{"formula": "symmetric Σ5 [001] tilt grain boundary on the (310) plane of CsCl-type NiAl containing Zn in place of Ni", "case": "segregant areal density 1.29 nm^-2", "xc": "DFT-PBEsol", "remark": "not checked against measurements", "segregation energy from the same sort of site in bulk NiAl (negative if bound) (most stable site) [eV]": -0.63}